Calculated properties

Calculations on the cubic MnCoPtGa (110) surface in F-43m, no. 216 (6.3 Å thick layer) with HSE yield a net moment of 1.53 μB/atom.

Calculations on monoclinic Ga3Al2NP4 in Cm, no. 8 with SevenNet-0 (machine-learned potential) yield an elastic Debye temperature of 375.8 K.

Calculations on orthorhombic TbNiAl2 in Cmcm, no. 63 with r²SCAN yield a net moment of 1.56 μB/atom. Measurements on it find a saturation moment per atom of 1.75 μB (MgCuAl2 type, polycrystal, 2 K, in 90 kOe field, magnetization).

Calculations on the (010) surface of In3GaN2As2 in Cm (5.7 Å film) with EV93 yield an electron affinity of 3.82 eV.

Calculations on the orthorhombic Cs2PdTe2 (010) surface in Immm, no. 71 (8.2 Å thick layer) with HSE yield a computed smallest direct gap of 1.922 eV.

Calculations on trigonal Ti6NiBi2 in P31m, no. 157 with HSE yield a density of states within about 0.4 eV of the Fermi level of 0.642 states/eV per atom.

Calculations on a neutral oxygen vacancy (V_O) (next to 1 Ge) in tetragonal La2GeMoO8 in I-4, no. 82 (24-atom cell, μ_i = μ_i(pure element)) with HSE (remark: doubtful: it includes the strain energy of another functional's geometry) yield a defect formation energy of 4.18 eV.

With SG4, we obtain for monoclinic Co2ZnB in P21/m, no. 11 a density of states within about 0.4 eV of the Fermi level of 0.792 states/eV per atom.

Calculations on scandium incorporated on the lanthanum sublattice (Sc_La) in rhombohedral MgLa2MoO6 in R-3, no. 148 (substitution level 1/6) with r²SCAN yield a density of states within about 0.4 eV of the Fermi level of 0.314 states/eV per atom, a spin polarisation near the Fermi level of 99.88 %, a net spin moment of the cell of 6 μB and a largest spin moment on one atom of 1.355 μB.

With GGA-PBEsol, we obtain for cadmium incorporated on the aluminum sublattice (Cd_Al) (site 1 of 6) in trigonal RuCu3Al6 in P3m1, no. 156 (substitution level 1/18) a substitution energy of 0.79 eV.

With r²SCAN, we obtain for a neutral silver vacancy (V_Ag) in cubic ZrNi4Ag in F-43m, no. 216 (24 atoms/cell) a mean outward shift of the defect site's first shell of neighbours of -0.024 Å and a largest shift of a host atom of 0.116 Å.

With PBEsol+DMFT, we obtain for palladium incorporated on the rhodium sublattice (Pd_Rh) in Heusler Rh2NiSn (substitution level 1/16) a largest lasting moment of a d shell in the paramagnet of 0.751 μB and a largest instantaneous moment of a d shell of 1.152 μB.